Computed values

With r2SCAN+rVV10, we obtain for the removal of one surface atom as GaCl3(g) on (0001) surface of GaN, three quarters of its topmost gallium atoms capped by OH and the remainder by H₂O, following adsorption of 7.6 HCl per square nanometer (surface unit cell of 1.05 nm²) (remark: not checked against measurements; a rebuilt layer, which a real surface needn't reach; an upper bound; the polar slab has an unscreened field; the starting surface has a lower form) an E_removal (easiest site found, any ligands from the surface) of 1.58 eV.

Calculations on one hydrogen atom at an oxygen vacancy site in a-InGaZnO₄ (cooling rate of 3 K/ps) (total charge 0, r(H–Zn) = 1.64 Å, r(H–In) = 2.17 Å, r(H···O) = 2.58 Å to the nearest O) with r²SCAN (remark: a learned potential made the glass) yield a net charge on H by Bader partitioning of -0.46 e.

With PBE0-D3(BJ)/SMD//B3LYP-D4 with 12 explicit outer waters, we obtain for the aqueous half-reaction [Ru(NH3)(H2O)5]³⁺ + e⁻ ⇌ [Ru(NH3)(H2O)5]²⁺ (remark: the method's mean absolute error on like measurements is 0.19 V) an E⁰ vs. standard hydrogen electrode of 0.09 V.

Calculations on orthorhombic LuPd₂Ge (space group Pnma, no. 62) (lattice constants ordered c < b < a) with r²SCAN yield a lattice constant a of 7.206 angstrom, a lattice parameter b of 7.089 angstrom and a unit-cell parameter c of 5.510 angstrom.

Calculations on the step MoCl₅* + Si* → MoCl₄* + SiCl* on Mo(110) with a preadsorbed Si coverage of 10.7 nm⁻² (1.12 nm² surface supercell) with harmonic transition-state theory on rev-vdW-DF2 (remark: this method missed its lab check on clean surfaces' barriers; an adsorbed state may be short-lived; it may split as it lands; the saddle has no imaginary mode on a rigid slab; the barrier may be too low, as DFT didn't follow the whole path; DFT didn't follow the whole path; may be too fast, as any rise to the separated fragments isn't counted) yield a log10 k_fwd (s⁻¹ per site, unit coverages) at 200 °C of 7.4, a log10 k_fwd (s⁻¹ per site, unit coverages) at 300 °C of 8.1 and a log10 k_fwd (s⁻¹ per site, unit coverages) at 400 °C of 8.6.

Calculations on gaseous SnH3(NCO)⁻ (doublet, anion of: trihydrido(isocyanato)tin) with ωB97X-D3(BJ) yield a max. Hirshfeld spin on any one H atom of 0.17 and a Hirshfeld spin population on the isocyanato ligand of 0.17.

Calculations on O₃ on the bare In₂O₃(111) surface, bixbyite structure (coverage 0.56 per nm², reacted: split into O2 (on In) and O (on In and O), 1 O-O bond opened) with rev-vdW-DF2//r2SCAN+rVV10 (remark: other products may be lower) yield an adsorption energy of the reacted state relative to the gas-phase molecule (negative if exothermic) of -0.83 eV.

With HSE, we obtain for a Te atom occupying an O lattice site (Te_O) in monoclinic ZrO₂ (space group P2₁/c, no. 14) (O site in a shell of 4 Zr, mean radius 2.21 Å, charge states +5 and +4 with net moments of 1 μB and 0 μB respectively, the +5 state being metastable) (remark: it has rearranged away from the named sites; one charge is never the lowest (negative U); an unsure charge correction; such energies were too low in their lab check) a classical (Franck-Condon) emission energy for radiative electron capture at charge +5 of 3.37 eV.

With r2SCAN+rVV10//rev-vdW-DF2, we obtain for the reaction cyclo[C(CC)CCC(CH2)CHCH]* → cyclo[C(CC)CCC(CH)CHCH]* + H* on Ru(10-15) (remark: the same calculation in rev-vdW-DF2 missed its lab check) an ETS − EIS, with the adsorbed reactant as initial state of 0.80 eV.

With LAK on r2SCAN geometries, we obtain for an O atom (bonded to 1 In and 3 Zn; 3.49 Å from the defect) at interstitial H (charge -1; as a hydroxyl; nearest metals Zn at 2.3 Å, In at 2.4 Å, In at 2.7 Å, In at 2.8 Å and In at 3.0 Å) in amorphous mixed oxide of indium, gallium and zinc in the atomic proportions 3:1:2 (remark: such values missed their lab check; a learned potential made the glass; metals trap two of the electrons, and in HSE06 such forms are almost never as stable as charge +1; includes a lasting rearrangement of the glass) an oxygen-17 quadrupolar coupling C_Q of -2.16 MHz.

Calculations on an isolated neutral Li–Li atom pair (lowest-energy electronic solution found, head-on encounter, energy as ECM) with scalar-relativistic r2SCAN (remark: not checked against measurements) yield a minimum interatomic separation R_min in a collision at 1 eV of 1.678 angstrom, a minimum interatomic separation R_min in a collision at 3 eV of 1.325 angstrom, a minimum interatomic separation R_min in a collision at 10 eV of 0.854 angstrom, a minimum interatomic separation R_min in a collision at 30 eV of 0.594 angstrom, a minimum interatomic separation R_min in a collision at 100 eV of 0.366 angstrom and a minimum interatomic separation R_min in a collision at 300 eV of 0.1962 angstrom.

With r2SCAN+rVV10, we obtain for one iridium atom on an unsupported 1T-phase HfS₂ monolayer with one sulfur vacancy on the upper side (as adsorbed, bottom-side approach) (remark: the spin state depends on the k-mesh) a local magnetic moment on the Ir atom from Hirshfeld partitioning of 0.01 μB and a N↑ − N↓ of 1 μB.

Calculations on the dissociation of adsorbed CH₃NC(CH₃)NCH into adsorbed CH₃NC(CH₃)NC and H on Rh(111) with harmonic transition-state theory on RPBE//rev-vdW-DF2 (remark: no saddle, as the path falls straight to the products) yield a log₁₀ of the forward rate constant kf (s⁻¹) at 200 °C of 9.8, a log₁₀ of the forward rate constant kf (s⁻¹) at 300 °C of 10.3, a log₁₀ of the forward rate constant kf (s⁻¹) at 400 °C of 10.8 and a log10 of the site-normalized backward rate constant in s⁻¹ at unit coverages, 300 °C of 5.7.

Calculations on a Sb atom occupying an Al lattice site (Sb_Al) in corundum (Al₂O₃) (charge +1, spin 1/2, about C3 symmetry, nucleus: Al with 6 O at 1.84 to 1.98 Å, 3.25 Å from the atom with the most spin, mean of 3 alike) with DD-PBE0 on HSE06 geometries (remark: this charge is never the stable one) yield a ²⁷Al CQ of 2.59 MHz and a Voronoi spin population of the atom of 0.000 electrons.

Calculations on an O atom (bonded to 2 Si of the surface) of adsorbed atomic O on Si₀.₅Ge₀.₅(100)-(2×1) with the dangling bond of every dimer atom saturated by one H (coverage 0.82 × 10¹⁴ cm⁻²) with HSE06 ΔSCF on r2SCAN+rVV10 geometries (remark: one random arrangement of the alloy; a bond of the surface opens) yield an O 1s core-level binding energy (CLBE, from the surface's pre-adsorption vacuum level, aligned to one measured peak) of 535.75 eV.

With HSE, we obtain for GaN (wurtzite), La content 25% of cation sites (zero stress, one Ga₃₆La₁₂N₄₈ special quasirandom structure (SQS)) (remark: the same calculation in r2SCAN+rVV10 missed its lab check) a high-frequency relative permittivity ε∞ perpendicular to c of 5.98 and a high-frequency relative permittivity ε∞ along c of 6.01.

Calculations on [Al(C₃H₂O₄)₂(H₂O)₂]⁻ in aqueous solution (octahedral, singlet, ligand bound by 4 carboxyl O; ligand, in any protonation state: malonate) with B3LYP-D4/C-PCM with no outer waters yield a shortest Al–ligand bond distance among the carboxyl O donors of 1.852 angstrom, a largest distance from Al to a coordinated carboxyl O atom of 1.868 angstrom and an Al–OH₂ distance of 1.989 angstrom.

With CCSD(T)//ωB97X-D3(BJ), we obtain for the gas-phase ion-pair formation e⁻ + SnMeBr → SnBr⁺ + CH3⁻ + e⁻ (remark: not checked against measurements) an Eth (thermochemical, 0 K) of 9.38 eV.

With one-shot HSE06 on r2SCAN+rVV10 orbitals and geometries, we obtain for a freestanding (011)-oriented HfO₂ thin film 4 cation layers thick, cut from the ferroelectric orthorhombic Pca2_1 phase (c as polar axis, positive polar surface functionalized with OH⁻ and negative one with H⁺, areal density 1 per 37 Å² each) (remark: this method missed its lab check; sensitive to the arrangement of H; the k-mesh can miss a band edge) an IP (bulk VBM, P⁺ surface) of 8.12 eV and a bulk-referenced ionization potential of the negatively polarized surface of 6.95 eV.

With r2SCAN+rVV10, we obtain for RuCp2 adsorbed on bare β-Ga2O3(010) (molecular adsorbate, areal density 0.73 nm⁻²) (remark: the surface is metastable, as it has a lower form) a length of the shortest adsorbate-to-surface Ru-Ga bond of 2.91 angstrom, a length of the shortest adsorbate-to-surface C-Ga bond of 2.36 angstrom, a maximum change in Ru–C bond length upon adsorption of 0.059 angstrom and a largest C-C bond length change upon adsorption of 0.019 angstrom.

With DD-r2SCAN, we obtain for an Al atom occupying a La lattice site (Al_La) in hexagonal La₂O₃ (ground-state configuration in each charge state) (remark: not checked against measurements) a defect relaxation volume for q = 0 of -4.3 Å3, a slope of the defect formation energy versus biaxial strain in the (001) plane (tensile positive) for charge state 0 of 239 meV/% and a slope of defect formation energy vs. axial tensile strain, uniaxial stress in the [100] direction, q = 0 of 46 meV/%.

Calculations on a Hf–F defect pair (Hf_Si–Fᵢ) in α-quartz SiO₂ (space group P3₂21, no. 154) (defect charge of -1) with r²SCAN yield a net atomic charge from Bader analysis for one O atom 3.1 Å from the center of the defect of -1.62 e, a mean Bader charge on 2 O atoms at 3.2 Å from the defect centre of -1.62 e, a net atomic charge from Bader analysis for one Si atom 3.3 Å from the center of the defect of 3.24 e, a net atomic charge from Bader analysis for one O atom 3.4 Å from the center of the defect of -1.61 e, a net atomic charge from Bader analysis for one O atom 3.7 Å from the center of the defect of -1.61 e and a net atomic charge from Bader analysis for one Si atom 3.9 Å from the center of the defect of 3.22 e.

Calculations on the reaction Si-N + HCl → Si-Cl + H-N of one molecule with one Si-N bond in hydrogenated a-SiCN containing 39 atom % H (Si₃₆N₂₂C₂₈H₅₄ supercell) (at one 1.77 Å bond picked for a low transition state, with the attacked Si bonded to 1 H, 1 N and 2 C, and the leaving N to 1 H and 2 Si at angles of 114° and 121° to the bond) with r2SCAN+rVV10 (remark: this method missed its lab check on reaction energies; the glass is a bond-switching model) yield an E(product) − E(empty glass) − E(free molecule) of -1.66 eV.

Calculations on C2H4 adsorbed on N/Ti-terminated TiN(100) with rev-vdW-DF2 (remark: this method missed its lab check) yield an E_ads (negative if bound) of -0.44 eV and a reaction energy of formation from gaseous CH₄ and gaseous H₂ of 1.92 eV.